Calculated properties

DFT (r2SCAN) predicts that P replacing Mo at the metastable coincidence-site interface between tetragonal MoSi₂(110) and α-quartz SiO₂(0001) with O termination (one solute atom per 1.59 nm², matched at 9:7 surface cells, rotated by 19°, SiO2 strained by 4.4% and 4%) (remark: not checked against measurements; an idealized interface, with no sites tried inside the SiO2; the partner has distorted; the clean interface may be only metastable; the host has moments that may be an artifact) has a minimum segregation energy over all sites, relative to a substitutional site in bulk MoSi₂ (negative if bound) of -7.07 eV. hybrid DFT (HSE06) predicts that Nb at the Zr position paired with a vacant O site (Nb_Zr–Va_O) in monoclinic zirconia (charge +2, spin 1/2, on the O site with 3 Zr at a mean 2.09 Å, about C1 symmetry, nucleus: O with 1 Nb at 2.12 Å and 3 Zr at 2.16 to 2.30 Å, 2.12 Å from the atom with the most spin) has an integrated p spin density inside the atomic PAW sphere of 0.012 electrons. PBE0-D3(BJ)//ωB97X-D3(BJ) gives the gas-phase dissociative electron attachment e⁻ + Te(NEt2)(OH) → Te(OH)⁻ + NEt2 (remark: not checked against measurements) a thermodynamic energy threshold E_thr at 0 K of 0.15 eV. DFT (r2SCAN) gives an In atom (bonded to 6 O; 3.70 Å from the defect) at interstitial H (charge +1; as a hydroxyl; nearest metals In at 2.4 Å, In at 2.6 Å, In at 2.7 Å, Ga at 2.8 Å and Ga at 2.8 Å) in amorphous 4:1:1 indium-gallium-zinc oxide (remark: such values missed their lab check, which had only other elements; a learned potential made the glass; includes a lasting rearrangement of the glass) a ¹¹⁵In quadrupole coupling C_Q (eQV_zz/h) of -208 MHz and a quadrupolar asymmetry parameter ηQ of 0.69. r2SCAN + T-matrix predicts that a substitutional Te dopant (Te_Si) in c-silicon (neutral) (remark: not checked against measurements; rough, as its electronic state depends on the k-points; sensitive to a small gap between the defect's levels) has a lowest resonant phonon-scattering frequency, sharp or broad, from the scattering phase shifts of 2.2 THz. collision-limit rate theory on CCSD(T)//ωB97X-D3(BJ) predicts that the gas-phase ligand-exchange reaction CuI + SiH(CH₃)₃ → CuH + SiI(CH₃)₃ (remark: not checked against measurements; no saddle was found, and the real rate may be far lower) has an upper bound on log10(k∞/cm³ molecule⁻¹ s⁻¹) at 100 °C of -18.6, an upper bound on log10(k∞/cm³ molecule⁻¹ s⁻¹) at 200 °C of -16.7, an upper bound on log10(k∞/cm³ molecule⁻¹ s⁻¹) at 300 °C of -15.5 and an upper bound on log10(k∞/cm³ molecule⁻¹ s⁻¹) at 400 °C of -14.6. r2SCAN+rVV10 predicts that the reaction O-SiMe2(OMe)* + O3 → O-SiMe(OMe)(OOOMe)* (oxidant's insertion; following O-H* + SiMe2(OMe)2 → O-SiMe2(OMe)* + MeOH; the grafted Si is bonded to one O of the surface) on hydroxylated (101) surface of α-cristobalite SiO₂, 4.9 OH nm⁻², all single silanols (1.63 nm² cell) has a d(Si–O) at the TS (bond formed) of 1.95 Å, a d(C–O) at the TS (bond formed) of 3.04 Å, a TS bond length of the Si–C bond that is cleaved of 2.07 Å and a minimum possible magnitude of the imaginary frequency at the saddle point of 217 cm-1. r2SCAN+rVV10 predicts that the reaction CH3* → CH2* + H* (decomposition of an adsorbed fragment; the group's H moves to a surface Ga atom that is two bonds from its site, and its C atom bonds to a surface As atom that is bonded to its site) at two bonded surface atoms (Ga-CH3 and As-H) on otherwise bare GaAs(110) (1.35 nm² cell) has a d(H–Ga) at the TS (bond formed) of 1.64 Å, a d(C–As) at the TS (bond formed) of 2.97 Å, a TS bond length of the C–H bond that is cleaved of 2.11 Å and a minimum possible magnitude of the imaginary frequency at the saddle point of 793 cm-1. rev-vdW-DF2 predicts that the reaction Mo((CH3)3CN)2* → Mo(CH3C(CH2)(CH3)N)((CH3)3CN)* + H* on Mo/Si-terminated tetragonal MoSi2(110) (remark: this method puts whole depositions too far uphill) has a ΔE_rxn (species adsorbed separately) of 0.31 eV. CCSD(T)//ωB97X-D3(BJ) gives the gas-phase dissociative ionization e⁻ + MoCpMe(CO) → MoMe(CO)⁺ + Cp + 2 e⁻ (remark: not checked against measurements; some of this molecule's thresholds have a large triples correction; a ground state's spin is unsure) a thermodynamic energy threshold E_thr at 0 K of 10.98 eV. r2SCAN+rVV10//rev-vdW-DF2 gives the reaction 2 Ni(CO)4(g) + 3/2 [Al(CH3)3]2(g) → Ni2Al3(s) + 9/2 C2H6(g) + 8 CO(g) (remark: this method missed its lab check, putting depositions too far uphill) a reaction energy (electronic) of 1.54 eV, a free energy of reaction, ΔGr, at 200 °C and a partial pressure of 1 bar for each gas of -3.80 eV, a free energy of reaction, ΔGr, at 300 °C and a partial pressure of 1 bar for each gas of -4.88 eV and a free energy of reaction, ΔGr, at 400 °C and a partial pressure of 1 bar for each gas of -5.92 eV. r2SCAN+rVV10 gives a Ge-centred dangling bond with Si₂Ge back-bonds near the SiO₂/Si₀.₇₅Ge₀.₂₅(001) interface with Si₀.₇₅Ge₀.₂₅ at its own relaxed lattice constant (0.9 Å into the Si0.75Ge0.25 from interface 1, total charge 0, reaction: Ge• + NH3 → Ge-NH2 + H) (remark: one path at one site in one model; the bonds that change differ from those named; the released atom ends up bonded, not free; not checked against measurements) a barrier height for the reverse reaction of 0.04 eV. harmonic transition-state theory on RPBE//rev-vdW-DF2 predicts that SiI₃OC(CH₃)(CHC(CH₃)(O))* → SiI₂OC(CH₃)(CHC(CH₃)(O))* + I* on Co/Si-terminated CoSi₂(110) (remark: a lower, chelated state may have been missed; the saddle has no imaginary mode on a rigid slab; the reactant is unbound in this method, so this means little) has a log₁₀ of the forward rate constant kf (s⁻¹) at 200 °C of 8.2, a log₁₀ of the forward rate constant kf (s⁻¹) at 300 °C of 9.0 and a log₁₀ of the forward rate constant kf (s⁻¹) at 400 °C of 9.6. rev-vdW-DF2 gives the band of the bend of OH bonded to Al and Hf (the higher in wavenumber of 2 such; one mode per cell) at the reacting site after the step O-H* + HfCl4 → O-HfCl3* + HCl on hydroxylated alpha-Al₂O₃ (11̄02) carrying 4.1 × 10¹⁴ terminal and 4.1 × 10¹⁴ bridging OH per cm² (1.2 nm² cell) (remark: such values missed their lab check in r2SCAN+rVV10; the product may have lower forms) a wave number (harmonic) of 954 cm-1. RPBE on r2SCAN geometries gives dissolved Sn in molybdenum monocarbide (MoC) (space group P6̄m2) (rich limits set by the pure elements or spontaneous vacancies, ignoring other compounds) (remark: the same calculation in r2SCAN missed its lab check; this route is in doubt) an activation energy for Mo-vacancy-mediated diffusion at equilibrium under Mo-rich conditions, referenced to the most stable site of 8.14 eV, a Q (V_C mechanism, equilibrium, Mo-rich, from the most stable site) of 6.33 eV, a Q (V_Mo mechanism, equilibrium, C-rich, from the most stable site) of 7.78 eV and an activation energy for C-vacancy-mediated diffusion at equilibrium under C-rich conditions, referenced to the most stable site of 7.43 eV. rev-vdW-DF2 predicts that Ti antisite (Si site, 3.4 Å below the surface) in Si/Ti-terminated TiSi(210) (axes b < c < a) has a Ti z-coordinate relative to the top atoms of the clean slab (positive towards vacuum) of -3.50 Å, an off-centre displacement of the titanium atom of 0.41 Å, a Ti–Ti separation to the closest titanium atom of 2.49 Å, a Ti–Si nearest-neighbour distance of 2.50 Å, a Bader charge on Ti of 0.28 e and a maximum host-atom displacement Δr_max of 0.29 Å.